DFT results

According to HSE06, substitutional Ga on the Zr site complexed with substitutional F on the O site ($\mathrm{Ga_{Zr}}$–$\mathrm{F_{O}}$) in baddeleyite (zirconium(IV) oxide) (charge -1, spin 1/2, on the O site with 3 Zr at a mean 2.09 Å, about C1 symmetry, nucleus: Ga with 3 O at 1.92 to 2.07 Å, part of the defect and with the most spin) (remark: this charge is never the stable one; the isotropic part lacks core polarization) has a ⁶⁹Ga isotropic hyperfine coupling of 7616 MHz and a ⁶⁹Ga anisotropic hyperfine parameter b (A∥ = a + 2b) of 41.8 MHz.

At the r2SCAN+rVV10//rev-vdW-DF2 level, the reaction Ti(N(CH3)2)3(Cp)* → Ti(cyclo[CCHCHCHCH])(N(CH3)2)3* + H* on Si-terminated C54-TiSi2(111) precovered with 8.8 Si per nm² (1.82 nm² cell) (remark: the same calculation in rev-vdW-DF2 missed its lab check on clean surfaces' barriers; the search may have missed a lower arrangement of the layer; the barrier may be too low, as DFT didn't follow the whole path) shows a transition-state energy relative to the adsorbed reactant of 1.19 eV and a transition-state level on the energy profile, with the gas-phase reactant as zero of -0.44 eV.

At the r2SCAN+rVV10 level, the reaction SiF4(g) → SiF3* + F* (dissociative adsorption) at two neighbouring top atoms (bare C and bare C) on otherwise hydrogen-covered 4H-SiC(000$\bar{1}$) (0.98 nm² cell) (remark: not checked against measurements) shows a pre-reaction adsorption energy, negative when bound of -0.32 eV and a reaction energy ΔE, separated reactants → product of -1.82 eV.

According to PBEsol on r2SCAN geometries, La diffusing by the vacancy mechanism in wolfram [Im$\bar{3}$m] (on W's site, paired with a vacancy of W) (remark: the same calculation in r2SCAN missed its lab check on differences between solutes; may not be converged with the cell's size) has an activation energy for diffusion including vacancy formation, thermal equilibrium vacancies of 4.72 eV and a diffusion activation energy at constant vacancy concentration of 1.31 eV.